First-principles data

| formula | case | functional | shortest distance from the molecule's Hf to the surface's Ru [Å] | height of the precursor's Hf above the undisturbed layer's top heavy atom [Å] | net Bader charge of the adsorbed molecule [e] |
|---|---|---|---|---|---|
| bare Ru(0001) | tetrakis(dimethylamido)hafnium adsorbed on a full inhibitor layer of (dimethylamino)trimethylsilane (bound by SiMe3(NMe2) → SiC5H14N* + ½ H2; 1.9 per nm²), less one molecule per cell,, 1.57 nm² cell | r²SCAN+rVV10 | 2.87 | -2.1 | 0.02 |